Crystal & Space group & Theory & Volume [Å³ per atom] \\
\hline
SnSiGe$_2$ & P3m1 & GGA-PBE & 26 \\